Computed values

crystal & system & functional & shortest Al–N separation, defect charge +3 [Å] & shortest Al–N separation, defect charge +2 [Å] & shortest Al–N separation, defect charge +1 [Å] & shortest Al–N separation, defect charge -3 [Å] & shortest Al–N separation, defect charge -4 [Å] & shortest Al–N separation, defect charge -5 [Å] \\
\hline
β-Si₃N₄ & Al in an interstitial position (Alᵢ) & DD-RSH-CAM & 2.25 & 2.12 & 1.74 & 1.84 & 1.84 & 1.89 \\